{"formula": "NbZrTi2Si4", "sg": "Pm", "xc": "MACE-MPA-0 (machine-learned potential)", "remark": "without LO-TO splitting", "ω_max(Γ) [1/cm]": 392}